Simulation summary

PET-OMAD-S (machine-learned potential) run on L12 Pd3Cu, (1 1 1) face, film 11.0 angstroms in thickness finished: surface formation energy = 1.51 J/m^2
LDA run on ZnSnSbBi (R3m), (11-20) face, film 6.8 angstroms in thickness (remark: doubtful: it includes the strain energy of another functional's geometry) finished: surface formation energy = 0.52 J/m^2